Simulation summary

In the lab, unstrained BaZrO3 (Pm-3m) shows an electronic permittivity of 4. GGA-PBEsol gives cubic perovskite barium zirconate (+3% shear strain between [110] and [001]) a lowest zone-centre optic mode frequency (negative when imaginary) of 74.72 cm^-1, an average high-frequency dielectric constant of 4.938 and a directionally averaged long-wavelength refractive index of 2.222.
PET-MAD-S 1.6 (machine-learned potential) predicts that orthorhombic In$_2$WAsO$_8$ (Cmmm) has a lowest zone-centre optic mode frequency (negative when imaginary) of -215.3 cm^-1.
HSE predicts that cubic hafnium(IV) nitride (-3% uniaxial strain along [110]) has a lowest zone-centre optic mode frequency (negative when imaginary) of 95.89 cm^-1.
r²SCAN gives tetragonal ZnCuY$_2$P$_2$O$_2$ (P$\bar{4}$m2) a lowest zone-centre optic mode frequency (negative when imaginary) of 58.76 cm^-1.
GGA-PBEsol predicts that monoclinic B$_2$PSb (C2/m) has a lowest zone-centre optic mode frequency (negative when imaginary) of -105.8 cm^-1.
PET-OMat-S+D3(BJ) (machine-learned potential) gives trigonal PtSn$_2$S$_3$Se$_3$ (P3m1) (+1.2% uniaxial strain along [0001]) a lowest zone-centre optic mode frequency (negative when imaginary) of 25.64 cm^-1.
r²SCAN gives CrIr3 (Pm-3m) (+3% uniaxial strain along [111]) a lowest zone-centre optic mode frequency (negative when imaginary) of 112.4 cm^-1.
r²SCAN predicts that GeSi8C (R3m) (at 8 GPa) has a lowest zone-centre optic mode frequency (negative when imaginary) of 70.33 cm^-1.
optB88-vdW predicts that Fr4ClBr3 (Pm-3m) has a lowest zone-centre optic mode frequency (negative when imaginary) of 14.53 cm^-1.
GGA-PBEsol predicts that orthorhombic Cu$_2$MgSiS$_4$ (Pmn2$_1$) has a lowest zone-centre optic mode frequency (negative when imaginary) of 58.21 cm^-1, an average high-frequency dielectric constant of 6.897 and a directionally averaged long-wavelength refractive index of 2.626.
WC predicts that tetragonal CaSr$_4$Ba (P4/mmm) has a lowest zone-centre optic mode frequency (negative when imaginary) of 53.81 cm^-1.
GGA-PBEsol gives trigonal SrGe$_2$Te$_3$ (P$\bar{3}$m1) (on the lattice of SrSn2Te3) a lowest zone-centre optic mode frequency (negative when imaginary) of -72.79 cm^-1.
GGA-PBEsol gives Li5NBr2 (Immm) (+1.12% shear strain between [010] and [100]) a lowest zone-centre optic mode frequency (negative when imaginary) of 80.21 cm^-1.
HSE predicts that orthorhombic AlCuPt$_2$ (Pmmm) has a lowest zone-centre optic mode frequency (negative when imaginary) of 89.41 cm^-1.
r²SCAN predicts that rhombohedral AlIn$_4$P$_3$As$_2$ (R3m) has a lowest zone-centre optic mode frequency (negative when imaginary) of 35.63 cm^-1, an average lattice thermal conductivity at 300 K of 19.69 W m⁻¹ K⁻¹, a κ$_L$ perpendicular to c at 300 K of 21.58 W m⁻¹ K⁻¹, a κ$_{ph}$ ∥ c at 300 K of 15.90 W m⁻¹ K⁻¹ and an orientation-averaged phonon thermal conductivity at 300 K for isotopically pure material of 19.73 W m⁻¹ K⁻¹.
rev-vdW-DF2 gives cubic RhScTe (F$\bar{4}$3m) a lowest zone-centre optic mode frequency (negative when imaginary) of 171.2 cm^-1.
SevenNet-l3i5 (machine-learned potential) gives NiLi7 (Fm-3m) a lowest zone-centre optic mode frequency (negative when imaginary) of -48.51 cm^-1.
HSE gives rhombohedral ordered Ge$_{0.3}$Si$_{0.7}$ (R3m) a lowest zone-centre optic mode frequency (negative when imaginary) of 66.40 cm^-1.
MACE-MPA-0 (machine-learned potential) gives gamma-CuTi-type AgTi (+1.2% shear strain between [100] and [001]) a lowest zone-centre optic mode frequency (negative when imaginary) of 84.71 cm^-1.
AM05 predicts that trigonal FeRbO$_6$Cl (P312) has a lowest zone-centre optic mode frequency (negative when imaginary) of -51.70 cm^-1.
GGA-PBEsol gives MgZrAuZn (F-43m) a lowest zone-centre optic mode frequency (negative when imaginary) of 102.7 cm^-1.
GGA-PBEsol predicts that monoclinic TaNi$_2$PO$_7$ (Cm) (remark: not the ground state) has a lowest zone-centre optic mode frequency (negative when imaginary) of 71.75 cm^-1.
PET-MAD-S 1.6 (machine-learned potential) predicts that CaPdAuAg (I-4m2) has a lowest zone-centre optic mode frequency (negative when imaginary) of 90.38 cm^-1.
GGA-PBEsol gives tetragonal WGe (P4/nmm) a lowest zone-centre optic mode frequency (negative when imaginary) of 145.1 cm^-1.